Computed values

1. amorphous Si2N2O, reaction Si-O + NH3 → Si-NH2 + H-O of one molecule with one Si-O bond, at one 1.61 Å bond picked as typical, with the attacked Si bonded to 3 O and 1 N, and the leaving O to 2 Si at an angle of 122° to the bond: PBE0-D3(BJ) on r2SCAN+rVV10 geometries (remark: barely checked against measurements; a learned potential made the glass; other bonds change too; probably about 0.2 eV too low, to judge by coupled cluster on molecules; includes the molecule's move from another atom, where it may react more easily; the attacked bond doesn't fully break) reaction barrier measured from the molecule's most stable state beside the bond 2.78 eV
2. the second transition state in the aqueous cleavage of the Si-N bond of Si(NH2)2F-NHSiH3 (a cluster model of silicon nitride) by water (helped by HF), 3 further explicit waters, etchant at 1 mol/L, associative path; at this point: 3 H transfers: B3LYP-D4/C-PCM Si-N bond distance (bond to the leaving group) 1.727 angstrom, magnitude of the imaginary frequency ν‡ 376 1/cm
3. bare TiN(100) slab, reaction C2H3O2* + H2O → AcOH + OH* at a full inhibitor layer of acetic acid (bound by AcOH → C2H3O2* + ½ H2; 5.6 per nm²), 1.78 nm² cell: r2SCAN+rVV10 (remark: this method missed its lab check on layers' densities and losses; a higher saddle may lie on the way; the saddle may be that of another motion; the top comes before the co-reactant splits) energy barrier with respect to the adsorbed state 1.35 eV, saddle-point energy relative to the isolated reactants 0.61 eV
4. bixbyite indium oxide (space group Ia-3, cubic), ruthenium in an interstitial position (Ru_i): r2SCAN with HSE06 band edges (remark: a lower state may be missing; less sure for a partly filled d or f shell; an unsure finite-size correction; the carriers may be the host's own; a charge may not be stable; the host's gap may be too narrow) (5+/4+) CTL above the VBM 0.31 eV, (5+/4+) CTL below the CBM 2.29 eV
5. dried a-SiO2 with strained, exposed Si sites and 1.4 free OH/nm², reaction BCl3 → BCl2* + Cl* (opening one of the surface's Si-O bonds), 1.45 nm² cell, gas at 10 Pa: transition-state theory on rev-vdW-DF2//r2SCAN+rVV10 (remark: this method missed its lab check on sticking probabilities; one patch of a glass that a learned potential made; the slab has a lower form) kB T² d ln k/dT for the reaction from the adsorbed state at 250 °C 0.22 eV, log10 of the rate constant from the adsorbed state in s⁻¹ at 250 °C 11.3, log10 of the rate constant of the reverse reaction in s⁻¹ at 250 °C -0.4, log₁₀ of the forward reaction rate per surface site (s⁻¹) at 250 °C, back reaction ignored 2.1
6. CHCC* dissociation to CCC* + H* at the (10-15) surface of ruthenium: rev-vdW-DF2 C–H distance in the transition state, breaking bond 1.57 angstrom, abs(ν_imag) at the TS, rigid slab 831 1/cm, net adsorbate charge at the transition state from Bader analysis -1.10 e, zero-point vibrational energy correction to the forward reaction barrier -0.15 eV
7. low-density amorphous InGaZnO4 (5.53 g/cm³) with an O vacancy, 168-atom sample no. 5: HSE06 + transition-state theory with r2SCAN prefactors (remark: a learned potential made the glass; not checked against measurements; corrected for the glass's own relaxation) log10 D (cm²/s) at 100 °C, EF at the CBM, with trapping in charge state 0 -20.9, log10 D (cm²/s) at 200 °C, EF at the CBM, with trapping in charge state 0 -16.9, log10 D (cm²/s) at 300 °C, EF at the CBM, with trapping in charge state 0 -14.2, log10 D (cm²/s) at 400 °C, EF at the CBM, with trapping in charge state 0 -12.4
8. clean (010)-oriented NiSi surface (Pnma convention, b shorter than a and c), Cl atom (bonded to Ta, and to Ni of the surface; Cl-Ta 2.39 Å, Cl-surface Ni 2.26 Å) of intact adsorbed TaCl5, coverage 0.89 per nm²: PBEsol ΔSCF on r2SCAN+rVV10 geometries (remark: not checked against measurements; the thin slab distorts; the surface is metastable, as it has a lower form; at best metastable, as a reacted form is lower) Cl 2p3/2 binding energy shift relative to Cl bonded to Ta in gas-phase TaCl5 (2.27 Å from its heavy neighbor), with the adsorbate-free surface's work function added -2.34 eV
9. the reaction Mo(OH)* → MoO* + H* on Mo/Si-terminated tetragonal MoSi2(110): harmonic transition-state theory on optB88-vdW//rev-vdW-DF2 (remark: the same calculation in rev-vdW-DF2 missed its lab check on barriers) lg(k_fwd/s⁻¹) at 200 °C 0.3, lg(k_fwd/s⁻¹) at 300 °C 2.3, lg(k_fwd/s⁻¹) at 400 °C 3.7, 300 °C reverse rate constant per site at unit coverages, log10(k/s⁻¹) 2.4
10. reaction Ir(MeCp)(cod)* → Ir(cyclo[C(CH2)CHCHCHCH])(cod)* + H* on Ir(111) precovered with 1.2 (MeCp) per nm², 1.61 nm² cell, cod: 1,5-cyclooctadiene: rev-vdW-DF2 (remark: this method missed its lab check on clean surfaces' barriers) reaction barrier measured from the adsorbed reactant 0.85 eV
11. beta-Si3N4 (space group P63/m), interstitial Rh, in its lowest form at each charge: HSE06 hybrid DFT (remark: the supercell may bias an open shell's anisotropy; it may have changed its form; not checked against measurements) formation energy at -1% strain under [100] uniaxial stress relative to the unstrained crystal, charge state 0, energetically most favourable orientation -38 meV
12. H-passivated GaN(0001), reaction GaCl3(g) + H* → GaCl2* + HCl(g) (exchange with a surface group; the molecule's Cl atom bonds to the surface group's H atom, and the rest of the molecule stays on the surface) at a surface Ga atom, H on three top atoms in four, 1.05 nm² cell: HSE06-D3(BJ)//r2SCAN+rVV10 (remark: not checked against measurements; a lower path may exist) activation energy with respect to the adsorbed reactant 1.62 eV, energy of the transition state above the separated reactants -0.20 eV, reverse reaction barrier relative to the adsorbed product state 1.23 eV
13. H interstitial in an Pt(111)/amorphous HfO2/Pt(111) stack, 8.9 Å from the electrode's outer plane at interface 1, in the amorphous HfO2, 9.9×10¹³ per cm²: HSE06 hybrid DFT (remark: one site in one model; run without spin) defect-to-electrode electron transfer (Bader charge analysis) 0.46, shortest bond length of the H atom, to O 0.970 angstrom, hydrogen Bader charge 0.59 e
14. monoclinic gallium oxide, substitutional arsenic impurity at the oxygen site (AsO), in its lowest form at each charge: r2SCAN meta-GGA (remark: not checked against measurements) relaxation volume for q = -1, EF at the VBM 18.9 Å3, relaxation volume in charge state -1 with the Fermi level at the conduction band minimum 11.7 Å3, biaxial strain coefficient of the formation energy ((001) plane, tensile strain positive) in charge state -1, Fermi energy at the valence-band maximum -175 meV/%, strain derivative of the defect formation energy under uniaxial tension along [100], charge state -1, Fermi level at the VBM -17 meV/%
15. (100) surface of β-ZrF4 with one ZrF4 unit added, ligand transfer F* + TiCl4 → Cl* + TiFCl3, which hands Cl to the added Zr atom (originally bonded to 6 F), 1.54 nm² cell: r2SCAN+rVV10 length of the newly formed Cl-Zr bond in the product 2.33 angstrom
16. amorphous ternary oxide containing gallium and zinc in a mole ratio of 1 to 1, O atom (of a hydroxyl; neighbours Zn at 1.95 Å (which has 4 O), Zn at 1.95 Å (4 O), Zn at 2.35 Å (4 O); H at 0.970 Å; 0.97 Å from the defect) at interstitial H (charge +1; as a hydroxyl; nearest metals Zn at 2.3 Å, Zn at 2.4 Å, Zn at 2.5 Å, Zn at 2.8 Å and Zn at 3.2 Å): LAK ΔSCF on r2SCAN geometries (remark: a learned potential made the glass; without the cell's charged background, about 0.2 eV higher per unit of positive charge) ΔEB(O 1s) with respect to the pristine-film O average 1.83 eV